First-principles data

rock-salt CaS (uniaxial strain ε = -1% along [001]) was studied in revPBE, where its total energy per atom referenced to zero strain equals 0.824 meV per atom and its applied uniaxial stress (σ > 0 for tension) equals -1.103 GPa. ordered In1.5Ga0.5O3 (space group R3, rhombohedral) (biaxial ε_∥ = +1.6%, (10-10) plane) was studied in CHGNet 0.3.0 (machine-learned potential), where its total energy per atom referenced to zero strain equals 3.652 meV per atom and its ⟨σ_∥⟩ (tension positive) equals 2.981 GPa. SnGe6C (space group P3m1, trigonal) (uniaxially strained by +3% along [0001], zero transverse strain) was studied in PET-MAD-S 1.6 (machine-learned potential), where its total energy per atom referenced to zero strain equals 9.358 meV per atom and its applied uniaxial stress (σ > 0 for tension) equals 4.537 GPa. Within PBE+D3(BJ), 1T-HfSe2 (space group P-3m1, trigonal) ([11-20], [0001] shear strain component = +2.25%) is found to have a total energy per atom referenced to zero strain of 0.548 meV per atom and a shear stress of 0.321 GPa. Within PET-OMat-S (machine-learned potential), Al3P2As (space group Imm2) (-1.5% uniaxial strain along [001]) is found to have a total energy per atom referenced to zero strain of 1.164 meV per atom and an applied uniaxial stress (σ > 0 for tension) of -1.139 GPa. ordered Sn0.375Ge0.625 (space group P3m1, trigonal) (uniaxial strain ε = +2.25% along [11-20]) was studied in MACE-MPA-0 (machine-learned potential), where its total energy per atom referenced to zero strain equals 2.416 meV per atom and its applied uniaxial stress (σ > 0 for tension) equals 1.217 GPa. ordered In0.5Al0.5N (space group P3m1, trigonal) (biaxial ε_∥ = -3%, (0001) plane) was studied in DFT-PBE, where its total energy per atom referenced to zero strain equals 23.26 meV per atom and its ⟨σ_∥⟩ (tension positive) equals -9.636 GPa. hexagonal-diamond Ge (uniaxial strain ε = +2.4% along [11-20]) was studied in AM05, where its total energy per atom referenced to zero strain equals 4.562 meV per atom and its applied uniaxial stress (σ > 0 for tension) equals 2.641 GPa. MoSeS (space group P-3m1) (-1% uniaxial strain along [11-20]) was studied in r²SCAN+D3(BJ), where its total energy per atom referenced to zero strain equals 1.285 meV per atom and its applied uniaxial stress (σ > 0 for tension) equals -2.040 GPa. Within PET-OMat-S (machine-learned potential), InGaSeTe (space group Ima2, orthorhombic) ((001) in-plane biaxial strain of -3.6%, no out-of-plane cell relaxation) is found to have a total energy per atom referenced to zero strain of 15.38 meV per atom and a ⟨σ_∥⟩ (tension positive) of -2.599 GPa. Within DFT-PBEsol, Pb3Ti2SnO9 (space group P4mm, tetragonal) (biaxial ε_∥ = -0.75%, (001) plane) is found to have a total energy per atom referenced to zero strain of 0.262 meV per atom and a ⟨σ_∥⟩ (tension positive) of -0.543 GPa. Within DFT-PBE, wurtzite GaN (space group P63mc) (-1% uniaxial strain along [0001]) is found to have a total energy per atom referenced to zero strain of 1.195 meV per atom and an applied uniaxial stress (σ > 0 for tension) of -3.289 GPa. Zn3CdS2SeTe (space group Cm) (+1.5% biaxial strain in the (001) plane) was studied in DFT-r2SCAN, where its total energy per atom referenced to zero strain equals 3.296 meV per atom and its ⟨σ_∥⟩ (tension positive) equals 1.544 GPa. Within PET-OMat-S (machine-learned potential), Ca2Cr2O5 (space group Pbam, orthorhombic) (biaxial ε_∥ = -2%, (001) plane) (remark: not the ground state) is found to have a total energy per atom referenced to zero strain of 5.294 meV per atom and a ⟨σ_∥⟩ (tension positive) of -3.647 GPa. GaAlO3 (space group Cm, monoclinic) ((001) in-plane biaxial strain of +2%, no out-of-plane cell relaxation) was studied in DFT-PBEsol, where its total energy per atom referenced to zero strain equals 9.596 meV per atom and its ⟨σ_∥⟩ (tension positive) equals 7.877 GPa. Within DFT-PBEsol, 4H-SiC (space group P63mc) (-2.4% uniaxial strain along [0001], other dimensions held) is found to have a total energy per atom referenced to zero strain of 10.54 meV per atom and an applied uniaxial stress (σ > 0 for tension) of -13.70 GPa.